With r2SCAN, we obtain for a neutral In_Al center (site 2 of 5) in In2Al5As5Sb2 (space group Cm) (relative to the pure elements, supercell of 42 atoms) a defect formation enthalpy ΔH_f of 0.45 eV.
Calculations on a neutral Sb_As center in ordered GaAs0.25Sb0.75 (space group P-4m2) (relative to the pure elements, supercell of 32 atoms) with r2SCAN yield a defect formation enthalpy ΔH_f of 0.29 eV.
With OFR2, we obtain for a neutral B_i center in Ag5Al3 (space group P-4m2) (Ag-rich case, periodic cell with 32 atoms) (remark: doubtful: it includes the strain energy of another functional's geometry) a defect formation enthalpy ΔH_f of 2.40 eV.
Calculations on neutral interstitial vanadium in NaSrVF6 (space group P312) (relative to the pure elements, supercell of 27 atoms) with r2SCAN+D3(BJ)-ATM yield a defect formation enthalpy ΔH_f of 0.89 eV.
With r2SCAN, we obtain for a neutral Va_Te center (site 2 of 2) in Ge6SSe3Te2 (space group P3m1) (relative to the pure elements, supercell of 36 atoms) a defect formation enthalpy ΔH_f of 2.33 eV.
With rVV10, we obtain for a neutral Va_Se center (site 2 of 9) in Hf4TaSSe9 (space group P1) (relative to the pure elements, supercell of 30 atoms) a defect formation enthalpy ΔH_f of 3.10 eV.
Calculations on a neutral Va_Ca center in SrCaMgPAs (space group Cmc2_1) (relative to the pure elements, supercell of 60 atoms) with r2SCAN+rVV10 yield a defect formation enthalpy ΔH_f of 4.68 eV.
Calculations on a neutral Rh vacancy in TiRh2Al (space group I4/mmm) (32-atom cell, from the pure elements) with PBEsol yield a defect formation enthalpy ΔH_f of 2.52 eV.
With HSE06, we obtain for a neutral Ru-on-Be antisite (site 1 of 2) in Be2Ru (space group P63/mmc) (36-atom cell, Be-rich) (remark: doubtful: it includes the strain energy of another functional's geometry) a defect formation enthalpy ΔH_f of 2.92 eV.
With SevenNet-0 (machine-learned potential), we obtain for a neutral Se vacancy in Cu2CdSnS3Se (space group Cm) (32-atom cell, from the pure elements) a defect formation enthalpy ΔH_f of 1.44 eV.
Calculations on a neutral Va_Fe center (next to 4 Fe and 4 Mn) in MnFe3Co (space group I4mm) (relative to the pure elements, supercell of 25 atoms) with PBEsol yield a defect formation enthalpy ΔH_f of 2.30 eV.
With r2SCAN+D4, we obtain for a neutral Sr-on-La antisite (site 2 of 4) in Sr3La4O9 (space group R3) (32-atom cell, from the pure elements) a defect formation enthalpy ΔH_f of 3.89 eV.
With rev-vdW-DF2, we obtain for a neutral Va_Ni center (7-fold site) in ordered Sr0.5Ca0.5Ni2Sn (space group P-6m2) (relative to the pure elements, supercell of 32 atoms) (remark: doubtful: it includes the strain energy of another functional's geometry) a defect formation enthalpy ΔH_f of 0.31 eV.
With r2SCAN, we obtain for a neutral Va_Ti center in YTiPt6 (space group P4/mmm) (relative to the pure elements, supercell of 32 atoms) a defect formation enthalpy ΔH_f of 4.53 eV.
With PET-MAD-S 1.6 (machine-learned potential), we obtain for a neutral Va_S center (site 1 of 3) in a sheet of Nb2RhS6 (relative to the pure elements, supercell of 45 atoms) a defect formation enthalpy ΔH_f of 1.44 eV.
With r2SCAN, we obtain for a neutral Va_Si center (site 5 of 5) in Sn3Ge4Si5 (space group Pm) (relative to the pure elements, supercell of 24 atoms) a defect formation enthalpy ΔH_f of 1.64 eV.
With r2SCAN, we obtain for a neutral H_i center in Y6As5Bi (space group C2/m) (relative to the pure elements, supercell of 36 atoms) a defect formation enthalpy ΔH_f of 1.10 eV.
Calculations on a neutral Va_V center in TaNb4VC3 (space group P1) (relative to the pure elements, supercell of 36 atoms) with MACE-MPA-0 (machine-learned potential) yield a defect formation enthalpy ΔH_f of 3.89 eV.
With PET-OMAD-S+D3(BJ) (machine-learned potential), we obtain for a neutral Ge_i center in CaMgGe (space group P4/nmm) (relative to the pure elements, supercell of 48 atoms) a defect formation enthalpy ΔH_f of 1.48 eV.
With r2SCAN, we obtain for a neutral Va_S center (site 2 of 2) in HgZn5S4Te2 (space group R3) (relative to the pure elements, supercell of 24 atoms) a defect formation enthalpy ΔH_f of 2.78 eV.
Calculations on a neutral H_i center in NbPt7 (space group C2/m) (Pt-rich case, periodic cell with 32 atoms) with BEEF-vdW (remark: doubtful: it includes the strain energy of another functional's geometry) yield a defect formation enthalpy ΔH_f of 0.92 eV.
Calculations on a neutral Sb_i center in Zr3Pd4Sb4 (space group I-42m) (relative to the pure elements, supercell of 33 atoms) with SevenNet-0 (machine-learned potential) yield a defect formation enthalpy ΔH_f of 0.22 eV.
With HSE06, we obtain for a neutral Zn-on-Cd antisite in MgCd6ZnSe8 (space group I-4m2) (32-atom cell, from the pure elements) (remark: doubtful: it includes the strain energy of another functional's geometry) a defect formation enthalpy ΔH_f of -0.13 eV.
Calculations on a neutral Va_Zr center (site 1 of 7) in Zr7C3N4 (space group Cm) (relative to the pure elements, supercell of 42 atoms) with r2SCAN yield a defect formation enthalpy ΔH_f of 5.98 eV.